Calculated properties

Calculations on a Ga dangling bond (backed by three N) with Zn in place of the Ga near the interface of Al2O3 on Al0.25Ga0.75N(0001) (0.8 Å into the Al0.25Ga0.75N from interface 1, the Ga face, (0001), of Al0.25Ga0.75N against Al2O3) with DFT (r2SCAN) (remark: one site in one model; not checked against measurements) yield a passivation reaction energy (negative if exothermic) exchanging atoms with hcp Zn and α-Ga (Fermi level at mid-gap of Al0.25Ga0.75N) of 0.27 eV.